DFT results

C7Si (space group P3m1); GFN1-xTB (tight binding); elastic constant C44 258.6 GPa; Poisson's ratio (Hill average) 0.185; Vickers hardness (empirical estimate) 47.97 GPa; longitudinal speed of sound in a polycrystal 15.50 km/s; transverse speed of sound in a polycrystal 9.640 km/s; elastic Debye temperature 1669 K